Zr2S (Pnnm) by r2SCAN => RMS Fermi velocity v_F,rms 2.24 10⁵ m/s, plasma frequency ω_p along a 1.59 eV, b-axis plasma frequency 1.63 eV, ω_p (E ∥ c) 2.52 eV